Calculated properties

r2SCAN + spin-orbit coupling run on K5AuP2 (space group P63/mmc) finished: valence-band spin splitting Δ_v = 0.00 meV, spin-splitting parameter α of the valence band = 0.00 eV Å, conduction-electron spin splitting = 0.00 meV, spin-splitting parameter α of the conduction band = 0.00 eV Å
DFT-r2SCAN run on rhombohedral InO₃H₃ (space group R3̄, no. 148) finished: theoretical E_g (direct) = 3.67 eV [experiment: InO3H3 (Im-3): band gap 5.17 eV]
r2SCAN+U run on vistepite (SnMn₄H₂Si₄B₂O₁₈) finished: minimum hydrogen–oxygen bond distance d_min = 0.98 Å, minimum boron–oxygen bond distance d_min = 1.45 Å, minimum silicon–oxygen bond distance d_min = 1.60 Å, minimum tin–oxygen bond distance d_min = 2.05 Å, minimum manganese–oxygen bond distance d_min = 2.11 Å
DFT-r2SCAN run on Ti2Rh3Pd3 (space group Pmmm) finished: unscreened free-electron (Drude) plasma energy = 4.64 eV, minimum unscreened ħω_p over polarizations = 4.04 eV, lowest volume plasmon energy E_p = 9.31 eV, solar-weighted absorptance of an optically thick sample = 36 %, luminous transmittance T_lum for a 10 nm thin film = 8 %, energy width ΔE of the hyperbolic window = 0.00 eV
r2SCAN+rVV10 run on C6H2N2S2 (space group P-1) finished: per-atom electron population of the occupied C(2p) states = 2.6, barycentre of the filled part of the C 2p band referenced to the valence band edge E_v = -5.63 eV, per-atom electron population of the occupied H(1s) states = 0.6, barycentre of the filled part of the H 1s band referenced to the valence band edge E_v = -7.04 eV, per-atom electron population of the occupied N(2p) states = 3.5, barycentre of the filled part of the N 2p band referenced to the valence band edge E_v = -3.78 eV
r2SCAN+rVV10 run on tetragonal Ag₃K₄Cl₁₀ (space group I4/mmm, no. 139) finished: unscreened free-electron (Drude) plasma energy = 2.51 eV, minimum unscreened ħω_p over polarizations = 0.30 eV, lowest volume plasmon energy E_p = 2.12 eV, width Δ(ħω) of the transparency band above the plasmon = 3.56 eV, Q_LSP (−ε′/ε″) at 633 nm = 0.36, solar-weighted absorptance of an optically thick sample = 57 %
DFT-r2SCAN run on hexagonal Ga₃RuNi₂Zr₃ (space group P6̄2m, no. 189) finished: elastic constant C11 = 268 GPa, elastic constant C12 = 115 GPa, elastic constant C13 = 111 GPa, elastic constant C33 = 218 GPa, elastic constant C44 = 83.7 GPa
DFT-r2SCAN run on tetragonal Mg₁₂Sc (space group I4/mmm, no. 139) finished: energy width ΔE of the hyperbolic window = 0.00 eV, ⟨ε_2^inter⟩ (800–2500 nm) = 64